First-principles data

Crystal & Space group & Case & Theory & Remark & Result \\
\hline
YHOS & P2$_1$/m, monoclinic & zirconium replacing yttrium, on 1 of 8 sublattice sites & r2SCAN meta-GGA & - & substitution energy 2.42 eV \\
MoAs$_2$ & C2/m, monoclinic & (010) surface, 8.2 Å thick & DFT (PBEsol) & - & work function Φ 4.67 eV \\
Ru5Pt4 & I4/mmm & Fe substituting for Pt, 1 in 12 & r2SCAN meta-GGA & - & N(E) within ~0.4 eV of E$_F$ 0.903 states/eV per atom; spin polarisation in the vicinity of the Fermi level 0.39 %; total magnetization of the cell 1.555 μB; maximum site-projected spin moment 3.162 μB \\
Pt$_3$In & C2/m, monoclinic & lead replacing indium, on 1 of 8 sublattice sites & optB88-vdW & - & N(E) within ~0.4 eV of E$_F$ 0.646 states/eV per atom \\
LaZn2GaGe & P4/nmm & neutral Ge-on-Ga antisite, 40-atom cell, from the pure elements & r2SCAN meta-GGA & - & defect formation enthalpy ΔH$_f$ 0.41 eV \\
SrZn$_2$O$_3$ & Immm, orthorhombic & mercury replacing zinc, on 1 of 18 sublattice sites & MS-B86bl & doubtful: it includes the strain energy of another functional's geometry & substitution energy 3.02 eV \\
LiCd2GaSe4 & I-42m & - & r2SCAN meta-GGA & - & Hill-averaged shear modulus G$_H$ 16.96 GPa; Young's modulus (Voigt–Reuss–Hill average) 45.15 GPa; single-crystal elastic constant C11 58.71 GPa; single-crystal elastic constant C12 34.58 GPa; single-crystal elastic constant C13 39.20 GPa; single-crystal elastic constant C33 57.83 GPa \\
YRuSn$_3$ & I4mm, tetragonal & (100) surface, 9.3 Å thick & HSE06 hybrid DFT & doubtful: the cells may differ in a second way, such as a distortion that only some of them made, so their differences needn't come from the stated change & N(E) within ~0.2 eV of E$_F$ 0.317 states/eV per atom \\
Sc$_4$Ru$_2$ZnGa & R-3m, rhombohedral & aluminum replacing zinc, on 1 of 4 sublattice sites & HSE06 hybrid DFT & doubtful: it includes the strain energy of another functional's geometry & substitution energy -0.26 eV \\
GeBi4Te7 & P-3m1 & Ru substituting for Ge, 1 in 4 & DFT (PBEsol) & doubtful: it includes the strain energy of another functional's geometry & substitution energy 1.49 eV \\
YCuSe$_2$ & P3m1, trigonal & (11-20) surface, 4.0 Å thick & r2SCAN meta-GGA & - & EA 3.05 eV \\
Ca6VO8 & I4/mmm & - & WC & - & spin polarisation in the vicinity of the Fermi level 99.60 %; maximum site-projected spin moment 0.949 μB \\
LaPd4Se2 & P42/mnm & Cl substituting for Se, 1 in 8 & r2SCAN meta-GGA & - & substitution energy 0.53 eV \\
Ca$_2$Cu$_2$Ga & Immm, orthorhombic & (100) surface, 4.2 Å thick & r2SCAN meta-GGA & - & work function Φ 2.86 eV \\
Ta$_2$NbWC$_3$ & R3m, rhombohedral & chromium replacing niobium, on 1 of 4 sublattice sites & DFT (PBEsol) & - & N(E) within ~0.4 eV of E$_F$ 0.419 states/eV per atom; spin polarisation in the vicinity of the Fermi level 3.87 %; total magnetization of the cell 0.785 μB; maximum site-projected spin moment 0.958 μB \\
TiSnPt$_2$Se$_8$ & P-1, triclinic & antimony replacing selenium (site 4 of 4), on 1 of 16 sublattice sites & HSE06 hybrid DFT & - & N(E) within ~0.4 eV of E$_F$ 0.180 states/eV per atom \\